optB88-vdW//r2SCAN+rVV10 run on Si(100) (2×1) reconstructed surface with every dimer atom capped by one H, reaction Si-H* + PH3 → Si-PH2* + H2, surface cell area 1.18 nm² (remark: not checked against measurements) finished: reaction energy with the products still adsorbed, referenced to the separated reactants = -0.39 eV, net reaction energy with reactants and products at infinite separation = -0.33 eV, by-product desorption energy = 0.05 eV
RPBE//rev-vdW-DF2 run on reaction CO* → C* + O* on Al-terminated γ-TiAl(110) (remark: not checked against measurements) finished: reaction energy at infinite separation of the adsorbed species = -1.67 eV
optB88-vdW//r2SCAN+rVV10 run on non-crystalline SiO₂ with an areal fluorine density of 4.1 atoms nm⁻², reaction Ru(tmm)(CO)3 → Ru(tmm)(CO)2* + CO (Ru(tmm)(CO)3 = tricarbonyl(trimethylenemethane)ruthenium), surface cell area 1.45 nm² (remark: not checked against measurements; one patch of a glass that a learned potential made; the slab has a lower form) finished: reaction energy with the products still adsorbed, referenced to the separated reactants = 0.98 eV, net reaction energy with reactants and products at infinite separation = 1.18 eV, by-product desorption energy = 0.20 eV
rev-vdW-DF2 run on HN(CH₃)₂_ad → CH₃NHCH₂_ad + H_ad on δ-Ni₂Si (100) (Ni-terminated, axes b < a < c) (remark: not checked against measurements) finished: reaction energy at infinite separation of the adsorbed species = 0.52 eV
rev-vdW-DF2 run on reaction MoH* + H* → Mo* + H2* on Mo/N-terminated β-Mo2N(001) (remark: this method puts whole depositions too far uphill) finished: reaction energy at infinite separation of the adsorbed species = 0.54 eV
RPBE//r2SCAN+rVV10 run on Ir(111) with 1.0 Br per nm² on its terrace, etch step *IrBr2 + *Br → IrBr3(g) (the Ir is an adatom, and takes Br from the terrace), 1.02 nm² cell (remark: not checked against measurements) finished: reaction energy to the adsorbed product in its lowest form found = -0.04 eV
rev-vdW-DF2 run on reaction CN* → C* + N* on Si-terminated TaSi₂(10-12) (remark: not checked against measurements; the surface itself rearranges) finished: reaction energy at infinite separation of the adsorbed species = -0.56 eV
r2SCAN+rVV10//rev-vdW-DF2 run on CH₂CHCHC* → CHCHCHC* + H* on W(110) (remark: not checked against measurements) finished: reaction energy at infinite separation of the adsorbed species = -0.91 eV